Calculated properties

Fe8Ge (R-3, No. 148) by r2SCAN+rVV10 => largest atomic moment 2.76 μB, magnetisation 2.26 T, size of the spin polarisation at Fermi level 17 %, lead of parallel spins over the best other order 249 meV per magnetic atom
Cu3ZnTe4 (101) (Cm, No. 8) by r2SCAN+rVV10 => surface energy 0.48 J/m2
Fe2Be (Cmcm, No. 63) by PBEsol => shear modulus 87 GPa, Young's modulus 226 GPa
Li2NiCoO4 (C2/c, No. 15) by r2SCAN+U => largest altermagnetic splitting 0.45 eV, mean altermagnetic splitting 0.089 eV, lead of the best altermagnetic order over the best other 0.2 meV per magnetic atom